First-principles data

a-InGaZnO4 (cooling rate 270 K/ps), O atom (bonded to 2 In and 1 Zn; 2.97 Å from the defect) at an O vacancy (charge +2; the missing O was bonded to 2 In and 2 Zn; nearest metals In at 2.2 Å, In at 2.4 Å, Zn at 2.7 Å, Zn at 2.9 Å and Zn at 3.1 Å); r²SCAN (remark: not checked against measurements; a learned potential made the glass; without the cell's charged background, about 0.2 eV higher per unit of positive charge; with the core hole its sign may differ); initial-state O 1s binding energy relative to the average for oxygen in the defect-free film: 0.16 eV; initial-state ΔBE(O 1s) vs. the same atom without the defect: 0.51 eV